Q: What does mBEEF give for V4MoSn (Amm2) (remark: doubtful: it includes the strain energy of another functional's geometry)?
A: The ΔH_mix relative to Mo5Sn (Cmmm) and V5Sn (Cmmm) is -61.57 meV per atom.